Calculated properties

CsLiCo4As4 (cesium lithium cobalt arsenide) [P4/mmm, #123] was studied in r2SCAN meta-GGA, where its magnetization M equals 0.00 μ_B/atom.
MoTeSe [P21/m, #11] was studied in r2SCAN+D4, where its magnetization M equals 0.00 μ_B/atom.
Within r2SCAN+rVV10, KLuTe2 (potassium lutetium telluride) [P63/mmc, #194] is found to have a magnetization M of 0.00 μ_B/atom.
the Li-La-Co compound Li2La2Co15 [R-3m, #166] was studied in DFT (PBE), where its magnetization M equals 1.14 μ_B/atom.
Within DFT (PBEsol), Si2ON2 [Cmc21, #36] is found to have a magnetization M of 0.00 μ_B/atom.
Within r2SCAN+rVV10, Cs2AgBiI6 (cesium silver bismuth iodide) [Fm-3m, #225] is found to have a magnetization M of 0.00 μ_B/atom.
Within r2SCAN meta-GGA, Sm2Zn7As7 (samarium zinc arsenide) [R3m, #160] (remark: 4f moments left out) is found to have a magnetization M of 0.00 μ_B/atom.
Within r2SCAN+rVV10, PtCr2O8 (platinum chromium oxide) [C2/m, #12] is found to have a magnetization M of 0.00 μ_B/atom.
Rb2AgInBr6 (rubidium silver indium bromide) [Pmc21, #26] was studied in r2SCAN+rVV10, where its magnetization M equals 0.00 μ_B/atom.
TbHfN2F [P3m1] was studied in r2SCAN meta-GGA (remark: 4f moments left out), where its magnetization M equals 0.00 μ_B/atom.
the Gd-Os-In compound Gd2OsIn8 [P4/mmm, #123] was studied in r2SCAN meta-GGA, where its magnetization M equals 0.00 μ_B/atom.
La2Y2N2Te3 [C2/m, #12] was studied in r2SCANh, where its magnetization M equals 0.00 μ_B/atom.
Within r2SCAN+rVV10, GdBi2I4Br [P21/m, #11] (remark: the magnetic order is undecided) is found to have a magnetization M of 0.88 μ_B/atom.
Within r2SCAN+rVV10, Rb2PtH6 (rubidium platinum hydride) [Fm-3m, #225] is found to have a magnetization M of 0.00 μ_B/atom.
LiFe2OF5 [C2, #5] was studied in PBE+U, where its magnetization M equals 0.00 μ_B/atom.
Within r2SCAN meta-GGA, ScRuSn [P-62m] is found to have a magnetization M of 0.04 μ_B/atom.
Within r2SCANh, K3Na(NO3)4 [R3, #146] is found to have a magnetization M of 0.00 μ_B/atom.
the Mg-Bi compound Mg4Bi3 [I-43d, #220] was studied in r2SCAN+rVV10, where its magnetization M equals 0.00 μ_B/atom.
Within r2SCAN meta-GGA, ScS (scandium sulfide) [P63/mmc, #194] is found to have a magnetization M of 0.00 μ_B/atom.
Ba3TaVO8 (barium tantalum vanadium oxide) [R3m, #160] was studied in r2SCAN meta-GGA, where its magnetization M equals 0.00 μ_B/atom.
Within HSE06 hybrid DFT, BaZnF4 (barium zinc fluoride) [I41/a, #88] is found to have a magnetization M of 0.00 μ_B/atom.
Within DFT (PBE), KAlGeO4 [Cc, #9] is found to have a magnetization M of 0.00 μ_B/atom.
Within r2SCAN+rVV10, NiTa2Se2S3 [C2/m, #12] is found to have a magnetization M of 0.00 μ_B/atom.
Within r2SCAN meta-GGA, Ti3NbO8 (titanium niobium oxide) [P2/m, #10] (remark: the magnetic order is undecided) is found to have a magnetization M of 0.04 μ_B/atom.
RbHgFeF6 (rubidium mercury iron fluoride) [F-43m, #216] was studied in r2SCAN+U, where its magnetization M equals 0.00 μ_B/atom.
TiFeRu4Sn2 [I41/amd] was studied in r2SCAN+rVV10, where its magnetization M equals 0.52 μ_B/atom.
Within r2SCAN meta-GGA, HfRh3C (hafnium rhodium carbide) [Pm-3m, #221] is found to have a magnetization M of 0.07 μ_B/atom.
Within DFT (PBE), the Tm-Ir-Pt compound TmIrPt [Imma, #74] (remark: 4f moments left out) is found to have a magnetization M of 0.00 μ_B/atom.
SrBi2O6 (strontium bismuth oxide) [P-31m, #162] was studied in r2SCAN+U, where its magnetization M equals 0.00 μ_B/atom.
U3P2Te2 [I213] was studied in DFT (PBE), where its magnetization M equals 1.14 μ_B/atom.
Within DFT (PBE), Ti7Sb [Im-3m] is found to have a magnetization M of 0.00 μ_B/atom.
Within r2SCAN meta-GGA, Ca(BH4)2 [P-4m2, #115] is found to have a magnetization M of 0.00 μ_B/atom.